Computed values

[WC] Fe-Pt-Pd-Ni compound Fe₃Pt₂PdNi₆ (#25): density of states within about 0.4 eV of the Fermi energy = 0.904 states/eV per atom, spin polarization near the Fermi level = -58.14 %, max. atomic spin moment m_s = 3.062 μB
[hybrid DFT (HSE06)] Ti2Nb2WRu3 (I4mm): density of states within about 0.4 eV of the Fermi energy = 0.331 states/eV per atom
[WC] lead gold zinc phosphide (Pb₃Au₂Zn₂P₄) (#164): density of states within about 0.4 eV of the Fermi energy = 0.199 states/eV per atom
[DFT (PBEsol)] Al₈N₄P₂SbAs (#8): density of states within about 0.4 eV of the Fermi energy = 0.172 states/eV per atom